Simulation summary

r²SCAN run on a C vacancy near the interface of Al2O3 on 4H-SiC(0001), 1.4 Å into the 4H-SiC from interface 1, the Si face, (0001), of 4H-SiC against Al2O3, at a site bonded to 4 Si (remark: one site in one model; a metastable level in HSE06; the defect moves or rebonds away from this site; the same calculation in HSE06 missed its lab check) finished: +2/+1 CTL referenced to the 4H-SiC VBM = 1.64 eV, +1/0 CTL referenced to the 4H-SiC VBM = 1.36 eV